Bi$_3$La$_3$SeTe$_2$Y$_3$ [Cm, #8] | PET-MAD-S 1.6 (machine-learned potential) | lowest Γ-point phonon frequency excluding acoustic modes (imaginary reported as negative) 41.76 cm⁻¹
SrRuIrSe6 [P312] | r²SCAN | lowest Γ-point phonon frequency excluding acoustic modes (imaginary reported as negative) -46.15 cm⁻¹
ordered BaTeSe0.5S0.5 [P1], biaxially strained by -2.4% in the (001) plane | r²SCAN | lowest Γ-point phonon frequency excluding acoustic modes (imaginary reported as negative) 32.69 cm⁻¹
MgSc$_2$Te$_4$ [R$\bar{3}$m, #166] | HSE06+D3 | lowest Γ-point phonon frequency excluding acoustic modes (imaginary reported as negative) 35.91 cm⁻¹
AtCl$_3$ [Cmc2$_1$, #36], +5.4% shear strain between [100] and [001] | rVV10 (remark: doubtful: it relaxed to a cell whose proportions differ from the given one's by over 8%) | lowest Γ-point phonon frequency excluding acoustic modes (imaginary reported as negative) 38.53 cm⁻¹
Br$_3$CsPb [Cmcm, #63], +2.4% biaxial strain in the (010) plane | r²SCAN | lowest Γ-point phonon frequency excluding acoustic modes (imaginary reported as negative) 23.43 cm⁻¹ | mean electronic dielectric constant ε$_∞$ 3.821 | orientationally averaged refractive index in the long-wavelength limit 1.955
Cu$_2$SbSn [R$\bar{3}$m, #166], on the lattice of Au2SnSb | MACE-MPA-0 (machine-learned potential) | lowest Γ-point phonon frequency excluding acoustic modes (imaginary reported as negative) 28.29 cm⁻¹
MoTa$_4$ [R$\bar{3}$m, #166], +2.25% uniaxial strain along [11-20] | EAM (force field) | lowest Γ-point phonon frequency excluding acoustic modes (imaginary reported as negative) 111.4 cm⁻¹